Compound, Space group, System, Theory, Charge-state transition level (2+/2-) referenced to the VBM [eV], Charge-state transition level (2+/2-) under the CBM [eV]
SrCa2Te3, Immm, Ca vacancy, HSE06 hybrid DFT, 0.42, 1.90